(110)-oriented Be4SiN4 surface in Cm, #8 | r2SCAN | surface energy: 2.3 J/m2
(30-32)-oriented Sr3Ba2Si7 surface in P-62m, #189 | r2SCAN | surface energy: 0.7 J/m2
(113)-oriented Co4Mn2GeAs surface in P4/mmm, #123 | r2SCAN | surface energy: 2.0 J/m2
InSn3Sb in C2/m, (100) surface | r2SCAN+rVV10 | surface energy: 0.7 J/m2